When CsNaPO3F in No. 11 is calculated with hybrid DFT (HSE06), the theoretical VBM–CBM gap is 6.2 eV.